Computed values

| crystal | symmetry | method | E_form [eV per atom] |
|---|---|---|---|
| Ac4H4SSe2Te | C2/m, monoclinic | r2SCAN | -1.69 |
| ordered CdAs1.25P0.75 | P1, triclinic | HSE06 | -0.15 |
| As2LaMg2 | P-3m1, trigonal | r2SCAN | -1.13 |
| Au2Ba6IrPt | R3, rhombohedral | r2SCAN+rVV10+SOC | -0.46 |
| CuIrS2 | C2/m, monoclinic | HSE06 | -0.44 |
| Cs2KRbTe6 | Cm | PET-OMAD-S (machine-learned potential) | -0.72 |
| RbScTe2 | R-3m, rhombohedral | r2SCAN+D3(BJ)-ATM | -1.49 |
| BeMg4S4Se2Zn | Amm2, orthorhombic | PBEsol | -1.04 |